{"compound": "α-cristobalite SiO2(101) slab with single (Q3) silanols at a coverage of 4.9 nm⁻²", "system": "C atom (in C4H10AlO4; bonded to 3 H and C; one of 2 alike) of the adsorbed product of the step O-AlMe(OiPr)* + O3 → O-Al(OiPr)(OOOMe)* (earlier: AlMe2(OiPr) monomer binds at O-H and loses Me as CH4), surface coverage 0.61 nm⁻²", "method": "HSE06 ΔSCF on r2SCAN+rVV10 geometries", "remark": "its lab check passed, but had no case like this; the product may have lower forms", "C 1s XPS binding energy referred to the vacuum level of the surface before adsorption and calibrated to a single measured peak [eV]": 290.06}
{"compound": "gas-phase reaction Ge(OEt)4 + HF → GeF(OEt)3 + EtOH", "method": "PBE0-D3(BJ)", "size of the imaginary frequency along the reaction coordinate at the transition state [cm-1]": 383, "length of the F-H bond being cleaved at the first-order saddle point [Å]": 1.256, "length of the Ge-O bond being cleaved at the first-order saddle point [Å]": 1.896, "O···H separation in the TS structure for the nascent bond [Å]": 1.100, "Ge···F separation in the TS structure for the nascent bond [Å]": 2.184}
{"compound": "clean W(110) surface", "system": "bis(cyclopentadienyl)dihydridomolybdenum adsorbed on a full inhibitor layer of (dimethylamino)trimethylsilane (bound by SiMe3(NMe2) → SiC5H14N* + ½ H2; 2.0 per nm²), less one molecule per cell,, 1.48 nm² supercell", "method": "transition-state theory on rev-vdW-DF2//r2SCAN+rVV10", "remark": "not checked against measurements; with estimated vibrations", "Arrhenius activation energy for molecular desorption (250 °C) [eV]": 4.05, "150 °C rate constant for desorption as the intact molecule, as log10(k/s⁻¹)": -30.4, "250 °C rate constant for desorption as the intact molecule, as log10(k/s⁻¹)": -21.1, "350 °C rate constant for desorption as the intact molecule, as log10(k/s⁻¹)": -14.9}
{"compound": "4H-SiC", "system": "Be-for-C substitution, most stable geometry for each charge state", "method": "HSE06", "remark": "the same atoms are lower as another defect; the spin is unsure; not checked against measurements", "lowest eigenvalue of the elastic dipole tensor in charge state 0 (positive for lattice expansion) [eV]": 9.4, "middle principal value of the elastic dipole tensor P_ij at q = 0 (positive = expands the crystal) [eV]": 9.4, "maximum eigenvalue of the elastic dipole tensor P_ij for q = 0 (positive = expansive) [eV]": 21.0}
{"compound": "Ge–H bond breaking by F⁻ attack on Ge(SiH3)2(OH)-H in water (cluster model for SiGe)", "system": "associative pathway, 3 additional explicit waters, etchant concentration 1 mol/L", "method": "LC-ωPBE-D3(BJ)/SMD//B3LYP-D4", "remark": "this method missed its lab check; the change with temperature is unreliable; ωB97M-V's barriers for Ge and SiGe are far above those from measured etch rates", "log10 of the Eyring rate constant per bond (s⁻¹) at 80 °C and 1 M etchant": -11.5}
{"compound": "C adatom on Al-terminated Al3Ta(110)", "method": "optB88-vdW//rev-vdW-DF2", "remark": "the same calculation in rev-vdW-DF2 missed its lab check", "formation energy relative to CH4(g) and H2(g) [eV]": 2.51}
{"compound": "TiN (100), bare", "system": "reaction Mo(NtBu)2(NMe2)2 → Mo(NtBu)2(NMe2)* + NMe2* (Mo(NtBu)2(NMe2)2 = bis(tert-butylimido)bis(dimethylamido)molybdenum) at a full inhibitor layer of aniline (bound by aniline → C6H6N* + ½ H2; 4.5 per nm²), less one molecule per cell,, A = 1.78 nm², P = 10 Pa", "method": "transition-state theory on rev-vdW-DF2//r2SCAN+rVV10", "remark": "not checked against measurements; a higher saddle may lie on the way; from a constrained structure, not a true saddle; the inhibitors move aside, over an unknown barrier; with estimated vibrations", "log k (base 10, k in s⁻¹) for the surface reaction from the adsorbed state at 250 °C": -22.7}
{"compound": "Si–O bond cleavage in Si(OH)F2-OSiH3 (SiO2 cluster model) by two HF molecules in aqueous solution", "system": "associative mechanism, 3 additional explicit waters, preformed etchant complex at 1 mol/L", "method": "LC-ωPBE-D3(BJ)/SMD//B3LYP-D4", "remark": "this method missed its lab check; a structure keeps a stray imaginary mode", "Gibbs energy ΔG at 25 °C of the third intermediate (an adduct) referenced to infinitely separated reactants [kJ/mol]": 14.5}
{"compound": "a-In–Ga–Zn–O with cation ratio In:Ga:Zn = 1:3:2", "system": "O atom (bonded to 1 In and 2 Ga; 2.62 Å from the defect) at an O vacancy holding one H (charge -1; as H on metal; the missing O was bonded to 2 In and 1 Ga; nearest metals In at 1.4 Å, In at 1.8 Å, Ga at 2.3 Å, Zn at 3.4 Å and Zn at 3.4 Å)", "method": "LAK on r2SCAN geometries", "remark": "such values missed their lab check; a learned potential made the glass; metals trap two of the electrons, and in HSE06 such forms are almost never as stable as charge +1", "¹⁷O quadrupole coupling C_Q (eQV_zz/h) [MHz]": -5.79}
{"compound": "NbPtSi", "space_group": "Pnma", "system": "DFT-r2SCAN optimised structure, b_0 < a_0 < c_0", "method": "PBEsol + Boltzmann transport with a constant mean free path", "remark": "the same calculation in r2SCAN missed its lab check", "ordinary Hall effect (OHE) coefficient in a weak a-axis magnetic field at 295 K (negative for electrons) [×10⁻¹⁰ m³/C]": -2.49, "ordinary R_H (B ∥ b, B → 0, 295 K) [×10⁻¹⁰ m³/C]": -7.78, "R_H (ordinary, B → 0, B ∥ c, T = 295 K, negative if electron-like) [×10⁻¹⁰ m³/C]": -0.071, "orientation-averaged normal Hall coefficient at 295 K (low field, negative for n-type conduction) [×10⁻¹⁰ m³/C]": -3.45}
{"compound": "nitrogen incorporated in place of oxygen in an amorphous oxide of In, Ga and Zn in the atomic ratio 3:1:2", "method": "HSE06", "remark": "a learned potential made the glass; not checked against measurements, and a related check on crystals missed; a single hole may be bound too weakly", "transition energy E(+1/0), standard deviation over sites [eV]": 0.50, "transition energy E(0/-1), standard deviation over sites [eV]": 0.52, "site-to-site spread (1σ) in the (+1/0) defect level position above E_v [eV]": 0.49, "site-to-site spread (1σ) in the (0/-1) defect level position above E_v [eV]": 0.56}
{"compound": "bare Ru(0001)", "system": "reaction Hf(NMe2)4 → C8H23HfN4* + H* (by C-H scission; Hf(NMe2)4 = tetrakis(dimethylamido)hafnium) at a full inhibitor layer of chlorotrimethylsilane (bound by SiMe3Cl → SiC3H8Cl* + ½ H2; 1.9 per nm²), 1.57 nm² cell", "method": "r2SCAN+rVV10", "remark": "an unconfirmed saddle; other bonds change too; the inhibitors move aside, over an unknown barrier", "net Bader charge of the reacting Ru atom at the TS [e]": 0.08, "net Bader charge of the reacting C atom at the TS [e]": 0.17, "net Bader charge of the reacting H atom at the TS [e]": -0.05}